Simulation summary

C31H26N2O4S2 (P1) was studied in r2SCAN+rVV10, where its E_above_hull equals 215 meV/atom, its energy of cohesion equals 5.13 eV/atom and its calculated density equals 1.51 g/cm3. KNaAgPS4 (I-4) was studied in r2SCAN meta-GGA, where its E_above_hull equals 0.0 meV/atom, its energy of cohesion equals 3.35 eV/atom and its calculated density equals 2.88 g/cm3. CaNiAu (Imma) was studied in r2SCAN meta-GGA, where its 11 component of the elastic stiffness tensor in Voigt notation equals 123 GPa, its 12 component of the elastic stiffness tensor in Voigt notation equals 69.8 GPa, its 13 component of the elastic stiffness tensor in Voigt notation equals 90.8 GPa, its 22 component of the elastic stiffness tensor in Voigt notation equals 159 GPa, its 23 component of the elastic stiffness tensor in Voigt notation equals 74.5 GPa and its 33 component of the elastic stiffness tensor in Voigt notation equals 139 GPa. C10H8I2N2Zn (C2/c) was studied in r2SCAN+rVV10, where its electron effective mass m_n* (density of states) equals 5.3 m0, its effective density of states in the conduction band at 300 K equals 3.1e+20 per cm³, its energy offset of the second conduction band from the first equals 0.00 eV, its m_h equals 9.7 m0, its m_h* (DOS) equals 6.0 m0 and its effective density of states in the valence band at 300 K equals 3.7e+20 per cm³. Ba8Bi5As (I-4) was studied in r2SCAN+rVV10, where its unscreened plasma frequency equals 1.51 eV, its rms electron group velocity at E_F equals 1.81 ×10⁵ m/s, its ρ·λ equals 45.2 ×10⁻¹⁶ Ω m², its smallest intraband plasma frequency equals 1.50 eV, its ω_p,max equals 1.52 eV and its product of bulk resistivity and mean free path (ρ_0λ) along the optimal axis equals 44.5 ×10⁻¹⁶ Ω m². Within r2SCAN meta-GGA, MgGa5 (Cm) is found to have a C_abs/V of a small sphere in water (400–700 nm) of 3.0 μm²/μm³ and a C_abs/V of a small sphere in water (700–1350 nm) of 0.90 μm²/μm³. Na2AgNbS4 (I-42m) was studied in r2SCAN meta-GGA, where its E_f equals -1.03 eV/atom. BaMg2PtZn (I4mm) was studied in r2SCAN meta-GGA, where its optical reflectivity R at 450 nm equals 53 %, its optical reflectivity R at 550 nm equals 65 %, its optical reflectivity R at 633 nm equals 68 % and its optical reflectivity R at 650 nm equals 69 %. Within r2SCAN meta-GGA, RhGaSn (F-43m) is found to have an electronic density of states at the Fermi level N(E_F) of 0.50 per eV per atom. Li2ZnSnS4 (Pc) was studied in r2SCAN meta-GGA, where its electron effective mass m_n* (density of states) equals 0.46 m0, its effective density of states in the conduction band at 300 K equals 7.7e+18 per cm³, its energy offset of the second conduction band from the first equals 0.31 eV, its m_h equals 1.4 m0, its m_h* (DOS) equals 1.7 m0 and its effective density of states in the valence band at 300 K equals 5.5e+19 per cm³. Within r2SCAN meta-GGA, MnCuGa2 (P4/mmm) is found to have a rigidity modulus of 53.0 GPa, an elastic modulus (E) of 135 GPa, a Poisson ratio (ν) of 0.28, a calculated density of 7.91 g/cm3, a bulk modulus of 99.7 GPa and a Ranganathan–Ostoja-Starzewski anisotropy index of 0.27. Within r2SCAN meta-GGA, BaLaMg2Ru (P4/mmm) is found to have an electronic density of states at the Fermi level N(E_F) of 0.79 per eV per atom. Ni3Zn (Pm-3m) was studied in r2SCAN meta-GGA, where its L* value equals 85, its CIE a* equals -2, its CIELAB yellow-blue coordinate b* equals 5 and its chroma C* equals 5. Within r2SCAN meta-GGA, Ti2Co2Pt (P4/mbm) is found to have a wavelength of the reflectance dip of 580 nm and a R at the reflectance dip of 53 %. PbCuP2O7 (P21/c) was studied in r2SCAN+U, where its number of electrons in occupied 3p states per P atom equals 1.1, its occupied P 3p band centre relative to the VBM equals -5.53 eV, its number of electrons in occupied 2p states per O atom equals 5.0 and its occupied O 2p band centre relative to the VBM equals -3.17 eV. Hf6AgAs2 (P-62m) was studied in r2SCAN meta-GGA, where its worst-axis resistivity scaling figure of merit ρ_0 × λ equals 43.5 ×10⁻¹⁶ Ω m². Within r2SCAN meta-GGA, Na3NbO4 (C2/m) is found to have a B/G of 1.51, a speed of sound (longitudinal) of 6.04 km/s, a shear-wave speed c_s of 3.59 km/s, a v_m of 3.97 km/s, a Debye temperature of 515 K and a minimal lattice thermal conductivity (k_min) of 1.4 W/(m·K). MgNiIr4Ga2 (P4/mmm) was studied in r2SCAN meta-GGA, where its optical reflectivity R at 450 nm equals 54 %, its optical reflectivity R at 550 nm equals 54 %, its optical reflectivity R at 633 nm equals 53 % and its optical reflectivity R at 650 nm equals 54 %. Within r2SCAN meta-GGA, Ba8IrAu2Zn (P2/m) is found to have a 46 component of the elastic stiffness tensor in Voigt notation of -0.5 GPa. Within r2SCAN meta-GGA, YMn6Si6 (P6/mmm) is found to have a maximum integrated spin magnetization within an atomic sphere of 2.25 Bohr magnetons and an energy of the most stable non-altermagnetic spin configuration with respect to the most stable altermagnetic one of -184 meV per magnetic atom. Ba6OSe3S2 (C2/m) was studied in r2SCAN+rVV10 shifted to the HSE06 gap, where its refractive index along the b axis at 589 nm equals 2.26, its refractive index (589 nm, nearly ⊥ bc plane) equals 2.27 and its n at 589 nm along the indicatrix axis 8° from the crystallographic c axis equals 2.28. Within r2SCAN+U shifted to the HSE06 gap, ZnFeIrO6 (P-31c) is found to have a calculated optical absorption onset relative to E_g of 0.21 eV, a direct absorption edge (α = 10 μm⁻¹) of 1.51 eV, an α at 589 nm (direct transitions only) of 47 per μm and a photovoltaic efficiency limit of a 0.5 μm film from direct optical transitions of 26.5 %. NbCoIrZn (F-43m) was studied in r2SCAN meta-GGA, where its Nb 4d partial density of states at the Fermi level per eV per Nb atom equals 0.49, its Co 3d partial density of states at the Fermi level per eV per Co atom equals 0.31, its Ir 5d partial density of states at the Fermi level per eV per Ir atom equals 0.24 and its Zn 3d partial density of states at the Fermi level per eV per Zn atom equals 0.009. Cs2Tl3Cl5 (C2/m) was studied in r2SCAN+rVV10, where its electron effective mass along b equals 0.54 m0, its electron effective mass m_e* at 2° from c equals 1.0 m0 and its effective mass of electrons at an angle of 2° to the normal of the (100) plane equals 4.3 m0.